Calculated properties

r2SCAN+rVV10 predicts that yttrium antimonide (F-43m, cubic) has a ρ_calc of 4.24 g/cm³, a decomposition energy (negative if stable) of 608 meV per atom and a cohesive energy per atom of 4.37 eV/atom. Experiment gives YSb (Fm-3m) a density of 5.97 g/cm³ (298 K) and a cohesive energy of 911 kJ/mol (heats of formation).
r²SCAN gives Cu3 Mg2 O6 Ta1 (C2/m, monoclinic) a shear modulus G of 53 GPa and a Young's modulus of elasticity of 140 GPa.
r²SCAN gives alpha-alumina a lattice thermal conductivity κ_a at room temperature from r2SCAN BTE calculations of 34.67 W/mK, a lattice thermal cond. κ_latt ∥ b (T = 300 K, r2SCAN, Boltzmann eq.) of 34.67 W/mK, a κ_ph ∥ c (300 K, BTE, r2SCAN) of 38.19 W/mK, a phonon mean free path at 50% cumulative lattice thermal conductivity at room temperature (BTE, r2SCAN) of 49.4 nm, a κ_L (avg., isotopically pure, 300 K, r2SCAN-BTE) of 35.90 W/mK and a 4-phonon to total scattering rate ratio for heat-carrying modes (phonon BTE, r2SCAN, 300 K) of 3.2 %. In experiments on it, the thermal conductivity is 0.3 W/(cm K) (corundum, in the basal plane, 298 K) and the thermal conductivity is 35 W/(m K) (α (sapphire), single crystal, along c).
r2SCAN+U with independent particles and r2SCAN+U's gap, where absorption reaches 1 per μm gives O3 Ti1 V1 (R-3, rhombohedral) (gap: own, wavelength: 589, thickness: 500) (remark: by direct transitions alone, 0.20 eV above the indirect gap) an absorption onset (α = 1 μm⁻¹) of 1.24 eV.
r²SCAN gives RbCoTe2 (P-3m1) a heat of formation of -0.46 eV/atom.
r2SCAN+rVV10 gives Ba(IO3)2·H2O (C2/c) a heat of formation of -1.17 eV/atom. Measurements on it find a formation enthalpy of -316 kcal/mol for Ba(IO3)2(H2O) (298 K).
Boltzmann equation in the hybrid HSE06, with Ga's mass set to 27 gives delafossite CuGaO2 (R-3m) (temperature: 300, mass of: Ga, mass: 27.0) an average lattice thermal conductivity at room temperature from the Boltzmann transport equation (HSE06, mass of one element changed) of 38.69 W/mK, a maximum directional κ_lat at room temperature from the phonon BTE with HSE06 force constants and an artificial mass for one element of 52.68 W/mK, a lattice thermal conductivity along the least conductive direction at room temperature (BTE, HSE06, atomic mass of one element changed) of 31.69 W/mK, a κ_ph along the most conductive direction divided by κ_ph along the least conductive at room temperature (Peierls–Boltzmann equation, HSE06, one element's mass artificially changed) of 1.66, an isotopically pure κ_lat at room temperature (orientational average, phonon BTE, HSE06, mass substitution on one element) of 39.39 W/mK and a mean relative phonon linewidth at room temperature (BTE, HSE06, one element's mass changed) of 1.40 %.
r2SCAN+rVV10 gives Ca1 Li2 Si1 Te4 (I-42m, tetragonal) a ρ_calc of 4.32 g/cm³, a decomposition energy (negative if stable) of 44 meV per atom and a cohesive energy per atom of 3.45 eV/atom.
r2SCAN, from the Fermi surface predicts that Hf3 Mo1 (R-3m, rhombohedral) has a mean free-carrier plasma frequency ω_pl of 5.68 eV.
DD-r2SCANH with spin-orbit coupling gives Rb2BiSbF8 (P21) a DD-r2SCANH minimum direct gap minus fundamental gap of 0.51 eV.
r²SCAN predicts that Ga2 Ge1 N4 Zn1 (I-4, tetragonal) (temperature: 300, grain: 20) has a κ_ph ∥ c (300 K, BTE, r2SCAN) of 85.11 W/mK.
r²SCAN gives the (11-22) surface of Sc3Hf2TaB12 (P6/mmm) a surface formation energy of 2.90 J m⁻².
HSE gives Co3 S4 Zn1 (I-42m, tetragonal) (temperature: 300) (remark: without scattering by spins) a lattice thermal conductivity along the most conductive direction at room temperature from the Boltzmann transport equation with HSE06 of 48.75 W/mK, a mean phonon thermal conductivity κ_ph at room temperature for isotopically pure material (Boltzmann transport, HSE06) of 50.85 W/mK, a BTE-calculated a-axis lattice thermal conductivity κ_L at room temperature at the HSE06 level of 48.75 W/mK, a lattice thermal conductivity κ_b at room temperature from HSE06 BTE calculations of 48.75 W/mK and a κ_L along c at room temperature (HSE06, phonon BTE) of 47.15 W/mK.
r²SCAN predicts that Re3 W5 (P-4m2, tetragonal) has a decomposition energy (negative if stable) of 48 meV per atom and a total DOS at the Fermi energy of 0.85 per eV per atom.
r2SCAN+U gives nickel dioxide (Fd-3m, cubic) (temperature: 300) a c-axis lattice thermal conductivity at room temperature from the Boltzmann transport equation with r2SCAN+U of 96.00 W/mK and a r2SCAN+U isotope effect P = κ_pure/κ_nat − 1 on the lattice thermal conductivity at room temperature of 11.1 %.
r²SCAN predicts that lithium niobite (LiNbO₂) has a heat of formation of -2.61 eV/atom.
r²SCAN gives Co1 Po1 Ti1 (F-43m, cubic) a maximum local magnetic moment of 0.74 μB, a saturation magnetisation μ_0M_s of 0.00 T, an unsigned degree of spin polarisation at E_F of 0.00 % and an energetic preference for ferromagnetism over the lowest-lying alternative ordering of -8.6 meV per magnetic atom.
r²SCAN gives a (210)-oriented Ba2 Nb1 O6 Tl1 surface (Fm-3m, cubic) a valence band maximum below the vacuum level of 5.30 eV.
r²SCAN gives Al1 Pd2 Sr2 (Immm, orthorhombic) a plasma frequency anisotropy ω_p,mid/ω_p,max along the principal axes of 0.58, a solar absorptivity of a planar surface of 37 %, a luminous transmittance in daylight (10 nm film) of 47 %, a plasmonic quality factor −ε_1/ε_2 at 633 nm of 0.86, a reflectivity at 633 nm of 61 % and a reflectivity difference ΔR between polarisations at λ = 633 nm of 48 points.
r2SCAN+U gives Mo2 O7 Y2 (I4₁/a, tetragonal) a heat of formation of -2.96 eV/atom.
r2SCAN+U with independent particles and r2SCAN+U's gap, at long wavelengths gives Nb2 O9 V4 (P-3c1, trigonal) an IPA birefringence Δn(0) in the static limit of 0.369 and a static refractive index in the independent-particle approximation of 3.43.
r²SCAN predicts that Ca₃Cr₂Si₃O₁₂ garnet has a ρ_calc of 3.85 g/cm³, a decomposition energy (negative if stable) of -27 meV per atom and a cohesive energy per atom of 6.16 eV/atom. As measured, it has a density of 3.77 g/cm³ (uvarovite garnet, natural mineral).
r²SCAN predicts that Hg1 Te5 (P3₂21, trigonal) has a magnetic moment of 0.00 μB per atom.
optB86b-vdW predicts that TaSe3 (P21/m) has a ρ_calc of 8.05 g/cm³, a decomposition energy (negative if stable) of 27 meV per atom and a total DOS at the Fermi energy of 0.32 per eV per atom.